Simulation summary

* tetragonal InGa$_{2}$ (space group I4/mmm, tetragonal): r2SCAN volume 20.7 Å³ per atom